1. Zr2CSe MAX phase: MACE-MPA-0 (machine-learned potential) elastic constant C44 92.06 GPa, highest zone-centre vibration of the computed cell 454.3 cm⁻¹, Poisson's ratio (Hill average) 0.255, longitudinal speed of sound in a polycrystal 6.274 km/s, transverse speed of sound in a polycrystal 3.598 km/s, elastic Debye temperature 466.1 K
2. HfZr2MoN4 (Cm): MACE-MPA-0 (machine-learned potential) formation energy -1.15 eV/atom
3. SnGeSTe (Pmc21): rev-vdW-DF2 (remark: doubtful: the gap is so narrow that the bands may be inverted) hole mass (harmonic mean over directions) 0.187 m_e
4. B2CTe, sheet: r2SCAN density of states within about 0.2 eV of the Fermi level 0.238 states/eV per atom
5. tungsten disulfide (WS2), 2D sheet: optB88-vdW electron affinity 4.10 eV
6. Sn2Ge2SSeTe2 (Pm), 2/2 SL: LDA formation energy -0.19 eV/atom
7. W4S4Se3Te (Pm): LDA (remark: doubtful: it includes the strain energy of another functional's geometry) formation energy -0.72 eV/atom
8. Ga4SbAs3 (P3m1): PET-MAD-S 1.6 (machine-learned potential) formation energy -0.36 eV/atom